According to DFT (PBE), NaLiTaO2 in Cm, #8 has a density of 6.279 g/cm³, a mean distance to the nearest neighbour of 2.128 Å, a lattice constant a of 5.053 Å, a lattice constant b of 2.924 Å, a lattice constant c of 8.695 Å and a β of the conventional cell of 90.12 °.
At the DFT (PBE) level, Ag3Ge in Pm-3m shows a density of 9.193 g/cm³, a mean distance to the nearest neighbour of 2.936 Å, a lattice constant a of 4.152 Å and a mean distance from the Ag site to its 12 nearest neighbours of 2.936 Å.